Computed values

Calculations on the dissociation of adsorbed HCHO into adsorbed HCO and H on the N/Ti-terminated TiN(100) surface with RPBE//rev-vdW-DF2 (remark: not checked against measurements) yield a reaction energy with each species adsorbed separately of 1.15 eV. With optB88-vdW//rev-vdW-DF2, we obtain for cleavage of hydrogen from surface-bound SiHBr2, with SiBr2 and H both staying adsorbed, on tetragonal MoSi2(112) terminated by silicon (remark: not checked against measurements) a reaction energy with each species adsorbed separately of -0.22 eV. Calculations on the La_B defect in cubic BAs (F-43m) (neutral, La relaxed off the site) with DFT-r2SCAN (remark: its structure depends on the supercell's size) yield a La–As distance for the 3 nearest As atoms among the neighbors of La and of its initial site of 2.61 Å, a La–B distance for the 3 nearest B atoms among the neighbors of La and of its initial site of 2.80 Å and a distance r(La–As) to the 4th nearest As (counting atoms neighbouring La or its site before relaxation) of 2.96 Å. With scalar-relativistic ωB97M-V, we obtain for a two-atom system of uncharged Ar and In in free space (lowest electronic state found, head-on collision, by centre-of-mass energy) (remark: not checked against measurements) a minimum interatomic separation R_min in a collision at 1000 eV of 0.588 Å and a minimum interatomic separation R_min in a collision at 3000 eV of 0.3972 Å.